DFT results

formula & system & method & valence band maximum below the vacuum level [eV] \\
\hline
monoclinic caesium hydrogen sulfate & (001) surface plane, outermost layer H, subsurface O, from the bulk band edges & HSE06 hybrid DFT & 7.83 \\